DFT results

crystal; space group; system; functional; remark; calculated widest gap near the Fermi level [eV]; calculated gap between filled and empty levels [eV]
Cs6OTe2; Fm-3m; As substituting for Te, 25% As; HSE06; doubtful: the run may have ended in a false, metastable or unconverged electronic or spin state; 0.965; 0.000